Simulation summary

transition-state theory on r2SCAN+rVV10 (no better than guessing on published processes) predicts that the initial uptake of tetrakis(tert-butoxo)hafnium with no inhibitor on amorphous MoO3 with 4.1 OH per nm² (a model of molybdenum's native oxide) versus amorphous HfO2 with 6.7 OH per nm² (precursor at 10 Pa) (remark: this method missed its lab check on sticking probabilities; first steps on ideal surfaces, not a film's selectivity; one patch of a glass that a learned potential made; this approach missed its lab check on selectivity; uptake on oxidised Mo may be too high) has a log10 of the uptake rate on oxidised Mo over that on HfO2 (150 °C) of 0.0, a log10 of the uptake rate on oxidised Mo over that on HfO2 (250 °C) of 0.0 and a log10 of the uptake rate on oxidised Mo over that on HfO2 (350 °C) of 0.0.